compound & symmetry & method & electron effective mass [mₑ] \\
\hline
Fe2TiSi & Fm-3m & DFT-r2SCAN & 1.90 \\
Mn2GaO4 & P4122 & r2SCAN+U & 3.50 \\
Na2Ni2ZrS4 & P-1 & DFT-r2SCAN & 0.55 \\
TiOF (titanium(III) oxyfluoride) & P41212 & r2SCAN+U & 2.80 \\
AmCl5 & P-1 & r2SCAN+rVV10 & 3.00 \\
ZnSeO3 & Pnma & DFT-r2SCAN & 0.84 \\
HgSbI & C2/m & r2SCAN+rVV10 & 0.40 \\
C20H22N8Pd & P-1 & r2SCAN+rVV10 & 3.30 \\
RbNiBr3 (rubidium nickel tribromide) & P63/mmc & r2SCAN+U+rVV10 & 6.20 \\
CeOI & P4/nmm & r2SCAN+rVV10 & 2.50 \\
CsNaZrS3 & Cmcm & r2SCAN+rVV10 & 0.66 \\
Sr2LaWO6 & C2/m & r2SCAN+U & 1.20 \\
Mg5SnO4(BO3)2 & C2/m & DFT-r2SCAN & 0.47 \\
Sr2ErCu2GaO7 & Ima2 & DFT-r2SCAN & 1.10 \\
C30H30Er2N2O16 & P-1 & r2SCAN+rVV10 & 46.00 \\
Sb2O5 (antimonic oxide) & Cmcm & DFT-r2SCAN & 0.33 \\
In2Ga4O9 & P-3c1 & DFT-r2SCAN & 0.23 \\
LiUBr4 & C2/m & r2SCAN+rVV10 & 1.30 \\
RbBeInCl4 & P21/m & r2SCAN+rVV10 & 2.10 \\
Na2MgPt2O6 & C2/m & DFT-r2SCAN & 1.80 \\
CsKCd2P2 & P-3m1 & r2SCAN+rVV10 & 0.10 \\
Fr2TlLaI6 & Fm-3m & r2SCAN+rVV10 & 49.00 \\
AcH2F6 & C2/m & DFT-r2SCAN & 26.00 \\
Li2Ag3PuO6 & C2/m & DFT-r2SCAN & 2.00 \\